DFT results

r²SCAN run on Zr₂Ta₃NbN₂ in #99, ε_biax = +1.6% in the (001) plane finished: calculated band gap = 0.00 eV
LDA run on Ti₄ZrSe₁₀ in #164, +0.75% shear deformation between [1-100] and [11-20] finished: DOS within ~0.4 eV of EF = 0.397 states/eV per atom
GGA-PBEsol run on Li₂Ta₂SeTe₃ in #156, under 4 GPa finished: calculated Eg^dir = 1.030 eV
MACE-MPA-0 (machine-learned potential) run on Ge₂Si₇C in #44, +4.5% shear deformation between [010] and [100] finished: strain-induced change in total energy = 3.341 meV atom⁻¹, shear stress = 1.274 GPa
r²SCAN+D3(BJ) run on As₂Se₃S in #8 finished: harmonic average of the effective mass of holes over crystal directions = 0.283 m₀
HSE run on MgIn₂Se₂Te₂ in #5 finished: calculated band gap = 1.89 eV
PET-OMat-S (machine-learned potential) run on Y₃Co₂In₄ in #174 finished: bulk modulus K = 72 GPa
MACE-MPA-0 (machine-learned potential) run on TiMnFeGa in P-43m finished: volume = 13.0 Å3/atom
MACE-MPA-0 (machine-learned potential) run on In₂SnSTe₂ in #156 finished: volume = 28.9 Å3/atom
r²SCAN run on Ba₂SnTeS₆ in #31 finished: volume = 26.8 Å3/atom
r²SCAN run on RbTiBr₃ in #194, ε_biax = -1.6% in the (11-20) plane finished: DOS within ~0.2 eV of EF = 0.453 states/eV per atom
rVV10 run on alpha-PbO in #129, -2% axial strain in the [100] direction finished: me* = 0.30 m₀
LAK run on K₂AcBiSe₄ in #10 (remark: doubtful: it includes the strain energy of another functional's geometry) finished: formation energy = -1.45 eV per atom
evGW0@r²SCAN run on InSb₃S₃Te₃ in #6 finished: calculated band gap = 0.37 eV
r²SCAN+D3(BJ) run on Pb4H6Cl10Si4 in P-1, -3.6% uniaxial strain along [100], other dimensions held finished: avg. NN distance rNN = 1.934 Å, shortest bond length from Pb to its first coordination sphere = 1.764 Å, maximum first-shell bond length around lead = 1.776 Å
SevenNet-0 (machine-learned potential) run on La₄Au₃Zn in #25 finished: lowest zone-center optical phonon frequency (negative if imaginary) = 21.11 cm⁻¹
MACE-MPA-0 (machine-learned potential) run on Ti₂PdAuGa₄ in #38 (remark: doubtful: it relaxed to a cell whose proportions differ from the given one's by over 8%) finished: bulk modulus K = 122 GPa
GGA-PBEsol run on BeSnGe₂P₄ in #82 finished: DOS within ~0.2 eV of EF = 0.514 states/eV per atom
GGA-PBEsol run on RhCo₃Ni₂Ga₆ in #139, biaxially strained by +3% in the (110) plane, cell otherwise fixed finished: DOS within ~0.4 eV of EF = 0.604 states/eV per atom, degree of spin polarisation around EF = -6.49 %, maximum atom-resolved spin moment = 0.595 Bohr magnetons, strain-induced change in total energy = 24.89 meV atom⁻¹, ⟨σ∥⟩ (tension positive) = 10.20 GPa
r²SCAN run on LaCo6As2 in P4/mmm finished: magnetization M = 1.24 Bohr magnetons per atom
SOGGA run on Cu₂SiS₄ in #121 finished: DOS within ~0.2 eV of EF = 0.713 states/eV per atom
HSE12s run on Sr₂Al₂Te₅ in #164, in the Ca₂Al₂Te₅ lattice finished: calculated band gap = 1.04 eV
MACE-MPA-0 (machine-learned potential) run on Co₃CuAl₂ in #156, under 3 GPa finished: volume = 11.8 Å3/atom
r²SCAN run on TlAgMnSnI₆ in #146 finished: density = 5.439 g cm⁻³, avg. NN distance rNN = 3.009 Å, cell parameter a = 7.943 Å, cell parameter along the c axis = 20.91 Å, average distance from the I site to its first coordination shell = 3.125 Å
GGA-PBEsol run on WTiSi₂ in #31, ε_biax = -2.4% in the (010) plane finished: volume = 13.9 Å3/atom
HSE run on HfV₃O₆ in #148, ε_biax = -2.4% in the (0001) plane finished: cell parameter a = 7.553 Å, cell parameter along the c axis = 13.85 Å, density = 6.221 g cm⁻³, avg. NN distance rNN = 1.889 Å, shortest bond length from V to its first coordination sphere = 1.851 Å, maximum first-shell bond length around vanadium = 2.203 Å
rev-vdW-DF2 run on TiPtSe2Te2 in P3m1, -1.5% uniaxial strain along [1-100] finished: volume = 24.1 Å3/atom
MACE-MPA-0 (machine-learned potential) run on MnPd₂ in #63, in the MnFe₂ lattice finished: bulk modulus K = 673 GPa
revTPSS run on NbWGe in #129 finished: formation energy = -0.23 eV per atom
r²SCAN run on Ba₂TaGeO₆ in #123, in the Ba₂TaSnO₆ lattice finished: elastic modulus C33 = 126.5 GPa, elastic modulus C44 = 82.89 GPa, VRH Poisson's ratio = 0.196, longitudinal sound velocity vl (polycrystalline) = 5.301 km/s, transverse acoustic velocity vT in polycrystalline form = 3.260 km/s, Debye characteristic temperature from elastic data = 439.0 K
PBEsol+DMFT run on V₄ZrS₁₀ in #164, biaxially strained by -3% in the (0001) plane, cell otherwise fixed finished: largest local d moment surviving at long times in the paramagnet = 0.485 Bohr magnetons, largest instantaneous d-electron local moment = 1.851 Bohr magnetons, effective mass enhancement = 1.452
HSE run on Zr₅Ta in #189 finished: calculated band gap = 0.00 eV